DFT results

| Formula | Space group | System | Functional | Remark | Result |
|---|---|---|---|---|---|
| trigonal Ni₂AuIn₂ | #156 | point defect Ag(Ni) (next to 6 Au, 2 In and 3 Ni), 1 in 12 | TM | - | density of states within about 0.4 eV of the Fermi level 0.541 states/eV per atom |
| tetragonal NbCrNi₁₄ | #123 | point defect Ag(Ni) (site 1 of 5), 1 in 28 | r2SCAN | - | density of states within about 0.4 eV of the Fermi level 1.032 states/eV per atom; spin polarisation near the Fermi level -37.42 %; net spin moment of the cell 13.76 μB; largest spin moment on one atom 2.349 μB |
| L21 HfCo₂Al | - | - | BEEF-vdW | - | density of states within about 0.4 eV of the Fermi level 0.473 states/eV per atom; spin polarisation near the Fermi level 49.77 %; largest spin moment on one atom 0.600 μB |
| hexagonal Sr₅As₃ | #193 | - | PBEsol | - | density of states within about 0.4 eV of the Fermi level 0.274 states/eV per atom |
| Zr2Al2Si2C5 | R-3m | O substituting for C (4-fold site), 1 in 15 | PBEsol | - | density of states within about 0.4 eV of the Fermi level 0.184 states/eV per atom |
| monoclinic TaNb₄Si₃ | #15 | - | SOGGA | - | density of states within about 0.4 eV of the Fermi level 0.558 states/eV per atom |
| Ge2Si7C | R3m | neutral Si vacancy (site 1 of 7), 30-atom cell | PBEsol | doubtful: it relaxed to a cell whose proportions differ from the given one's by over 8% | density of states within about 0.4 eV of the Fermi level 0.183 states/eV per atom |
| rhombohedral Ga₅N₃P₂ | #160 | point defect Eu(Ga) (site 3 of 5), 1 in 15 | PBEsol | doubtful: the cell's symmetry or starting geometry may have kept it from a lower structure | density of states within about 0.4 eV of the Fermi level 0.251 states/eV per atom; spin polarisation near the Fermi level 61.45 % |
| tetragonal W₃Mo₅ | #99 | - | HSE06 | - | density of states within about 0.4 eV of the Fermi level 0.405 states/eV per atom |
| cubic Cu | #225 | point defect Cr(Cu), 1 in 27 | HSE06 | - | density of states within about 0.4 eV of the Fermi level 0.235 states/eV per atom; net spin moment of the cell 4.028 μB; largest spin moment on one atom 3.782 μB |
| tetragonal Nb₅Ga₂Sb | #140 | point defect V(Nb)× (11-fold site), 32-atom cell | r2SCAN+SOC | - | density of states within about 0.4 eV of the Fermi level 0.467 states/eV per atom |
| WRu3SiGe | I4/mmm | - | PBEsol | - | density of states within about 0.4 eV of the Fermi level 0.463 states/eV per atom; energy of mixing from WRu3Si2 and WRu3Ge2 in the P4/mmm structure 15.23 meV/atom |